Calculated properties

The Ta(Al) defect in AlAs (aluminum arsenide) (charge q = 0, 2S = 2) was studied in HSE06 (partly with r2SCAN force constants) + T-matrix (remark: not checked against measurements; leaves out scattering by the defect's spin or reorientation), where its lowest resonance frequency in phonon scattering from the phase shifts, including broad resonances equals 1.8 THz.